## BaBrClH$_4$O$_2$ (space group Cm)
MACE-MPA-0 (machine-learned potential) results
ΔE$_f$: -1.62 eV per atom

## C$_4$CaMg (space group Cmmm)
HSE06 results
calculated VBM–CBM gap: 3.27 eV

## In$_2$Sr$_3$Zn (space group P4/mmm)
PET-OMat-S (machine-learned potential) results
B$_0$: 27 GPa

## N$_2$Sc$_2$Zr (space group R$\bar{3}$m)
optB88-vdW results
atomic volume: 14.4 A^3/atom

## Cu$_2$HfSi$_2$ (space group I4/mmm)
MS0 results
density of states within about 0.2 eV of the Fermi energy: 0.236 states/eV per atom

## AlAs$_3$Ga$_3$N (space group Amm2)
r²SCAN results
density of states within about 0.2 eV of the Fermi energy: 0.083 states/eV per atom

## Ta2Ru (space group P4/mmm)
PBEsol results
atomic volume: 16.2 A^3/atom

## GeNiPt (space group F$\bar{4}$3m)
PET-OMat-S (machine-learned potential) results
lowest zone-center optical phonon frequency (negative if imaginary): 164.6 cm-1

## L12 NbRu$_3$
r²SCAN results
density of states within about 0.2 eV of the Fermi energy: 1.051 states/eV per atom
mean carrier speed at the Fermi energy: 5.158 10⁵ m/s

## CSi$_9$ (space group R3m)
PET-MAD-S 1.6 (machine-learned potential) results
ΔE$_f$: 0.19 eV per atom

## blue gold (AuIn$_2$), uniaxial [111] strain of -1.6%
HSE06 results
density of states within about 0.2 eV of the Fermi energy: 0.305 states/eV per atom
mean carrier speed at the Fermi energy: 13.72 10⁵ m/s
strain energy per atom: 1.138 meV atom⁻¹
uniaxial stress (+ tensile, − compressive): -1.131 GPa

## Ag$_2$CaMg$_2$ (space group I4/mmm)
PET-MAD-S 1.6 (machine-learned potential) results
ΔE$_f$: -0.21 eV per atom